| compound | system | theory | remark | result |
|---|---|---|---|---|
| reaction CoCp2* → Co(cyclo[CCHCHCHCH])(Cp)* + H* on Co/Si-terminated CoSi(100) precovered with 5.1 CH3 per nm² | cell cross-section 1.56 nm^2 | r2SCAN+rVV10//rev-vdW-DF2 | the same calculation in rev-vdW-DF2 missed its lab check on clean surfaces' barriers; any barrier to entering the layer is left out; the slab's lower magnetic state isn't used | saddle-point energy with respect to the gaseous reactant -0.58 eV |
| Pd diffusion along the coincidence interface of Rh(111) with Ti-terminated TiN(111) | matched at 16:13 surface cells, rotated by 13.9°, TiN strained by -0.4% and -0.4% | DFT (r2SCAN) | this method missed its lab check; an idealized interface | substitutional palladium energy relative to the most stable palladium state there 0.00 eV |